DFT results

formula & symmetry & method & remark & transverse speed of sound in a polycrystal [km/s] & elastic Debye temperature [K] \\
\hline
Ti2NiCoO6 & R3, #146 & CHGNet 0.3.0 (machine-learned potential) & not the ground state & 2.981 & 456.1 \\